Simulation summary

HfZr3N4 [P-6m2] was studied in DFT (LDA) (remark: doubtful: it includes the strain energy of another functional's geometry), where its energy measured from that of the P3̄m1 ordering with an unlike-pair fraction of 25% equals 0.075 meV/atom.

Within DFT (PBE), Pt₂SSe₃ [P3m1] (remark: doubtful: it includes the strain energy of another functional's geometry) is found to have an energy measured from that of the P3̄m1 ordering with an unlike-pair fraction of 25% of -1.404 meV/atom.

TaNbN₂ [P6̄m2] (P6̄m2 ordered phase, 25% dissimilar pairs) was studied in DFT (r2SCAN) (remark: doubtful: it includes the strain energy of another functional's geometry), where its energy measured from that of the P3̄m1 ordering with an unlike-pair fraction of 25% equals 0.407 meV/atom.

Within r2SCAN+rVV10, Hf₂SSe₃ [P3̄m1] (P3̄m1 ordered phase, 12% dissimilar pairs) (remark: doubtful: it includes the strain energy of another functional's geometry) is found to have an energy measured from that of the P3̄m1 ordering with an unlike-pair fraction of 25% of -0.055 meV/atom.